Within r2SCAN, a defect pair of Ca on the Hf site and S on the O site in monoclinic HfO2 (P21/c, #14) (charge -2, on the O site with 3 Hf at 2.04 to 2.14 Å, atom: S with 4 Hf at 2.37 to 3.13 Å, 8 O at 2.66 to 3.04 Å and 1 Ca at 2.70 Å, part of the defect) is found to have a net Bader charge on S in the ground state of -1.16 e.
Within r2SCAN on r2SCAN+rVV10 geometries, a surface S atom (bonded to 2 H; donating an H bond to S; 1.9 Å above the adsorbate-free surface's top heavy atom) beside reacted HCl (split into Cl (on Zn) and H (on S)) on zinc-blende ZnS(110), with one H2S for each top Zn, a third of them split into SH and H (coverage 0.82 per nm²) (remark: the surface is metastable, as it has a lower form; other products may be lower) is found to have a S Bader charge (ground state) of -0.04 e and a Bader charge on S in the core-hole state, including the charge of the hole of -0.05 e.
Within r2SCAN, a defect pair of C on the S site and W on the Mo site in 2H-MoS2 (2H polytype, at the measured lattice, charge 0) is found to have a q_Bader(S) for one atom 3.5 Å from the defect center of -0.63 e, a S Bader charge averaged over 2 atoms located 3.9 Å from the center of the defect of -0.64 e, a Mo Bader charge averaged over 2 atoms located 4.0 Å from the center of the defect of 1.26 e, a q_Bader(S) for one atom 4.1 Å from the defect center of -0.63 e and a S Bader charge averaged over 2 atoms located 4.5 Å from the center of the defect of -0.64 e.
one sulfur atom introduced into the amorphous Ru50Ta50 structure (in one cell, at the most stable site, with nearby atoms Ru 2.26, Ru 2.27, Ru 2.36, Ta 2.36, Ta 2.52, Ta 2.53, Ru 2.63 Å away) was studied in r2SCAN (remark: a learned potential made the glass), where its S Bader charge equals -1.02 e, its S partial volume (approx.) equals 11.8 Å³ and its maximum host-atom displacement d_max (found for tantalum) equals 0.53 Å.
An S atom (bonded to H and C, and to Zn of the surface) of intact adsorbed EtSH on bare wurtzite ZnO(10-10) surface (coverage 0.75 per nm²) was studied in r2SCAN on r2SCAN+rVV10 geometries (remark: at best metastable, as a reacted form is lower), where its S Bader charge (ground state) equals -0.01 e, its Bader charge on S in the core-hole state, including the charge of the hole equals -0.03 e and its number of electrons gained by the adsorbate on core-hole formation from Bader analysis, which overestimates the charge transfer equals 0.25.
A defect pair of Mg on the Ga site and S on the N site in GaN (charge 0, atom: S with 3 Ga at 2.23 to 2.24 Å and 1 Mg at 2.36 Å, part of the defect) was studied in r2SCAN, where its net Bader charge on S in the ground state equals -1.10 e.
Within r2SCAN on r2SCAN+rVV10 geometries, an S atom (in C2H5S; bonded to C, and to Al of the surface) of reacted EtSH (split into C2H5S (on Al) and H (on O)) on bare amorphous Al2O3 (coverage 0.90 per nm²) (remark: one small patch, and a learned potential made the glass; other products may be lower) is found to have a S Bader charge (ground state) of -0.81 e, a Bader charge on S in the core-hole state, including the charge of the hole of -0.40 e and a number of electrons gained by the adsorbate on core-hole formation from Bader analysis, which overestimates the charge transfer of 0.16.
S trapped at a vacancy of Al in Ru2Al3 (I4/mmm) (the lowest of the inequivalent Al sites, S next to 4 Ru and 5 Al) was studied in r2SCAN, where its Bader charge on S equals -0.84 e and its S Bader volume equals 14.9 Å³.
Within r2SCAN on r2SCAN+rVV10 geometries, an S atom (bonded to O of the surface; accepting 2 H bonds from O) of adsorbed atomic S on α-cristobalite SiO2(101) with 2.4 OSiMe3 and 2.4 OH per nm² (coverage 0.61 per nm²) (remark: one of several forms of this termination; at best metastable, as a reacted form is lower; less sure, as electrons probably drifted into a level that the hole pulls down) is found to have a Bader charge on S in the core-hole state, including the charge of the hole of 0.23 e and a number of electrons gained by the adsorbate on core-hole formation from Bader analysis, which overestimates the charge transfer of 0.63.
Within r2SCAN, S migration by the interstitial mechanism in PtAl2 (Fm-3m) (at rest S takes a site of Pt and pushes that atom out, at the highest saddle for diffusion in three dimensions, S next to 1 Pt and 6 Al, host Pt displaced off the lattice sites) is found to have a Bader charge on S of -1.36 e and a S Bader volume of 22.5 Å³.